Simulation summary

Task: estimate the LAK on r2SCAN geometries result for an O atom (neighbours Zn at 1.87 Å (which has 4 O), Zn at 1.93 Å (4 O), In at 2.09 Å (6 O); 2.57 Å from the defect) at interstitial H (charge 0; as H on metal; nearest metals Zn at 1.7 Å, Zn at 1.9 Å, In at 2.7 Å, Ga at 2.9 Å and Ga at 3.1 Å) in amorphous phase of InGaZnO₄ (270 K/ps quench) (remark: a learned potential made the glass; the structure isn't a minimum in HSE06; this form is never the stable one in HSE06).
Answer: one-third of the trace of the ¹⁷O hyperfine tensor -23.2 MHz, ¹⁷O hyperfine coupling Axx (smallest-magnitude principal value) -3.9 MHz, intermediate-magnitude ¹⁷O A-tensor principal component -4.3 MHz and largest-magnitude principal value of the ¹⁷O hyperfine tensor -61.3 MHz